Calculated properties

a free-standing (100) film of 6 cation layers cut from antipolar orthorhombic (Pbca) ZrO2, indexed on a 10.1 × 5.3 × 5.1 Å cell, in-plane lattice relaxed, with areas as cut, bare by one-shot HSE06 on r2SCAN+rVV10 orbitals and geometries (remark: not checked against measurements; the k-mesh can miss a band edge) -> ionisation energy (mean of both faces) 8.19 eV, electron affinity (mean of both faces) 2.95 eV, computed band gap (counting any surface states) 5.24 eV
free-standing (011) slab of monoclinic (P21/c) Hf₀.₅Zr₀.₅O₂ with 4 cation layers, Hf and Zr in alternate planes, bare by HSE06 on r2SCAN+rVV10 geometries (remark: this method missed its lab check; the k-mesh can miss a band edge) -> ionisation energy (from the bulk band edge, mean of both faces) 7.01 eV
free-standing HfO₂ slab (parent phase: polar orthorhombic Pca21, orientation: (011), cation layers: 12), polar axis c, with 1 × (F⁻ added on the positive face and O replaced by F on the negative face) per 37 Å² cell by r2SCAN+rVV10 (remark: not checked against measurements; the k-mesh can miss a band edge) -> ionisation energy (polarization's positive face) 8.21 eV, ionisation energy (polarization's negative face) 5.95 eV, electron affinity (polarization's positive face) 4.15 eV, electron affinity (polarization's negative face) 1.88 eV, computed band gap (counting any surface states) 4.06 eV